Mo/Cd$_{2}$SeTe(001) metal-semiconductor junction by DFT (r2SCAN) => interface energy 1.45 J/m²
In$_{0.125}$Ga$_{0.875}$As$_{0.625}$Sb$_{0.375}$–Al$_{0.4375}$Ga$_{0.5625}$As$_{0.4375}$Sb$_{0.5625}$ heterointerface, (001) orientation, at the in-plane lattice constant of InP by HSE06 + spin-orbit coupling => electron barrier from the first layer into the second 0.591 eV, hole barrier from the first layer into the second 0.0965 eV, theoretical first layer's gap 0.596 eV, theoretical second layer's gap 1.28 eV
Ag(110) [Fm$\bar{3}$m]/MoO$_{3}$(100) [Pnma] by r2SCAN+rVV10 with HSE06 band edges (remark: this method failed a lab check: a barrier's change between two metals on one substrate) => electron barrier 0.269 eV, hole barrier 2.93 eV
MgO(100) [Fm$\bar{3}$m]/GaSb(100) [F$\bar{4}$3m] interface, coincidence cell 2 by r2SCAN+rVV10 => work of separation 0.663 J/m², shortest distance across 2.01 Å, interface dipole -1.73 eV
Sc/SiGe(001) metal-semiconductor junction by DFT (r2SCAN) => interface energy -2.59 J/m²
PbHg4CdZn3Sn3O16 (space group P2), (110) surface by DFT (r2SCAN) => surface energy 0.79 J/m²
Fm-3m RbCl(100) on Fd-3m Ge(100) by r2SCAN+rVV10 => work of separation 0.273 J/m², shortest distance across 2.49 Å, interface dipole -1.34 eV
mu-Ta$_{6}$Ni$_{7}$, (10$\bar{1}$4) slab by DFT (r2SCAN) => work function 4.11 eV
ZrO$_{2}$(100) [P4$_{2}$/nmc]/Ba$_{3}$W$_{2}$O$_{9}$(01$\bar{1}$2) [R$\bar{3}$c] interface by r2SCAN+rVV10 with HSE06 band edges => valence offset (film less substrate) 0.245 eV, conduction offset (film less substrate) 1.01 eV
Ta8CoSi3 (space group P4/mcc) by DFT (r2SCAN) => bulk modulus 228 GPa
P63/mmc Sm(0001) on F-43m BP(110) by r2SCAN+rVV10 (remark: this method failed a lab check: work of separation) => work of separation 2.85 J/m²
PbI$_{2}$(0001) [P6$_{3}$mc] [4H polytype]/CuInS$_{2}$(110) [I$\bar{4}$2d] interface by r2SCAN+rVV10 => work of separation 0.219 J/m², shortest distance across 3.31 Å, interface dipole -0.449 eV
NaCl(110) [Fm$\bar{3}$m]/Dy$_{2}$O$_{2}$Te(103) [I4/mmm] interface by r2SCAN+rVV10 => work of separation 0.666 J/m², shortest distance across 2.28 Å, interface dipole -1.30 eV
TaSi$_{2}$(10$\bar{1}$1) [P6$_{4}$22]/GaN(110) [F$\bar{4}$3m] by r2SCAN+rVV10 with HSE06 band edges (remark: this method failed a lab check: a barrier's change between two metals on one substrate) => electron barrier 1.05 eV, hole barrier 1.95 eV
CuAl(11$\bar{2}$) [C2/m]/P$_{2}$O$_{5}$(100) [Pnma] by r2SCAN+rVV10 with HSE06 band edges (remark: this method failed a lab check: a barrier's change between two metals on one substrate) => electron barrier 0.506 eV, hole barrier 7.10 eV
Hf3P (space group Cmcm), (041) surface by DFT (r2SCAN) => surface energy 2.14 J/m²